* hcp Ru (112̄1)[11̄00] symmetric tilt grain boundary containing Pt, Ru substitutional site, 0.7 Å off the boundary plane, 1 solute/0.84 nm²: r2SCAN (remark: this method missed its lab check) segregation energy relative to a substitutional site in bulk Ru (negative = favorable segregation) -0.13 eV